[HSE] tetragonal ordered Ga₀.₅Al₀.₅Sb (space group P4̄m2), iron substituting for aluminum (Fe_Al), an ordered alloy: nearest-neighbour Fe–Sb distance, charge state 0 = 2.63 Å, off-centre displacement of the Fe atom at charge 0 = 0.02 Å, nearest-neighbour Fe–Sb distance, charge state -1 = 2.64 Å, off-centre displacement of the Fe atom at charge -1 = 0.02 Å